With PBEsol on HSE06 geometries, we obtain for a sulfur substitutional on oxygen next to a lutetium substitutional on hafnium in monoclinic hafnium oxide (charge 0, spin 1/2, on the O site with 3 Hf at a mean 2.08 Å, about C1 symmetry, nucleus: S with 2 O at 2.35 to 2.57 Å, 3 Hf at 2.44 to 2.76 Å and 1 Lu at 2.89 Å, part of the defect and with the most spin) (remark: this charge is never the stable one) an e²Qq/h of ³³S of -27.9 MHz and a N↑ − N↓ in the atom's Voronoi cell of 0.503 electrons. With DD-PBE0 on HSE06 geometries, we obtain for a sulfur substitutional on oxygen next to a boron substitutional on silicon in alpha-quartz silica in P3221, No. 154 (charge 0, spin 1/2, about C1 symmetry, nucleus: S with 1 Si at 2.09 Å, part of the defect and with the most spin) an e²Qq/h of ³³S of -43.2 MHz and a N↑ − N↓ in the atom's Voronoi cell of 0.887 electrons. Calculations on a substitutional sulfur impurity next to a substitutional nitrogen impurity in cubic diamond (carbon) (charge +2, spin 1/2, about C3v symmetry, nucleus: S with 3 C at 1.68 Å and 1 N at 1.98 Å, part of the defect, 1.98 Å from the atom with the most spin) with DD-PBE0 on HSE06 geometries yield an e²Qq/h of ³³S of 20.5 MHz and a N↑ − N↓ in the atom's Voronoi cell of 0.353 electrons. Calculations on a substitutional sulfur impurity next to a substitutional gold impurity in diamond cubic silicon (charge 0, spin 1/2, about Cs symmetry, nucleus: S with 3 Si at 2.31 Å and 1 Au at 2.77 Å, part of the defect, 2.77 Å from the atom with the most spin) with HSE yield an e²Qq/h of ³³S of 21.3 MHz, an electric field gradient asymmetry parameter of 0.00, a N↑ − N↓ in the atom's Voronoi cell of 0.011 electrons, a p-projected spin magnetization within the atom's PAW sphere of 0.001 electrons and a d-orbital spin population in the atom's PAW sphere of 0.001 electrons. With DD-PBE0 on HSE06 geometries, we obtain for Li on Ga's site next to S on O's site in beta-Ga2O3 in C2/m (charge +1, spin 1/2, on the Ga site with 4 O at a mean 1.84 Å and the O site with 3 Ga at a mean 1.91 Å, about C1 symmetry, nucleus: S with 1 O at 1.59 Å, 1 Ga at 2.38 Å and 1 Li at 2.47 Å, part of the defect and with the most spin) (remark: this charge is never the stable one) an e²Qq/h of ³³S of 47.2 MHz and a N↑ − N↓ in the atom's Voronoi cell of 0.666 electrons. Calculations on a titanium substitutional on silicon next to a sulfur substitutional on carbon in 4H-silicon carbide in P63mc, No. 186 (4H polytype, charge +1, spin 1/2, on the quasi-cubic site of C and the quasi-cubic site of Si, about Cs symmetry, nucleus: S with 3 Si at 2.17 to 2.19 Å and 1 Ti at 2.39 Å, part of the defect, 2.39 Å from the atom with the most spin) with DD-PBE0 on HSE06 geometries (remark: not fully relaxed) yield an e²Qq/h of ³³S of 8.11 MHz and a N↑ − N↓ in the atom's Voronoi cell of 0.033 electrons. With HSE, we obtain for a sulfur substitutional on oxygen next to a copper substitutional on zinc in wurtzite zinc oxide in P63mc, No. 186 (charge 0, spin 1/2, about Cs symmetry, nucleus: S with 1 Cu at 2.22 Å and 3 Zn at 2.25 to 2.26 Å, part of the defect, 2.22 Å from the atom with the most spin) an e²Qq/h of ³³S of -6.86 MHz, an electric field gradient asymmetry parameter of 0.11, a N↑ − N↓ in the atom's Voronoi cell of 0.117 electrons, a s-projected spin magnetization within the atom's PAW sphere of 0.008 electrons, a p-projected spin magnetization within the atom's PAW sphere of 0.074 electrons and a d-orbital spin population in the atom's PAW sphere of -0.001 electrons. With HSE, we obtain for a sulfur-vacancy complex in diamond-cubic germanium in Fd-3m, No. 227 (at the measured lattice, charge -1, spin 1/2, about Cs symmetry, nucleus: S with 3 Ge at 2.41 Å, part of the defect, 3.84 Å from the atom with the most spin) (remark: probably depends on the cell's size; sensitive to the k-mesh) an e²Qq/h of ³³S of 24.5 MHz, an electric field gradient asymmetry parameter of 0.07, a N↑ − N↓ in the atom's Voronoi cell of 0.005 electrons and a p-projected spin magnetization within the atom's PAW sphere of 0.002 electrons. Calculations on an indium monovacancy next to a sulfur substitutional on phosphorus in cubic indium phosphide in F-43m, No. 216 (charge 0, spin 1, about Cs symmetry, nucleus: S with 3 In at 2.54 to 2.55 Å, part of the defect, 4.33 Å from the atom with the most spin) with DD-PBE0 on HSE06 geometries (remark: the ground state is unsure) yield an e²Qq/h of ³³S of 16.0 MHz and a N↑ − N↓ in the atom's Voronoi cell of 0.011 electrons.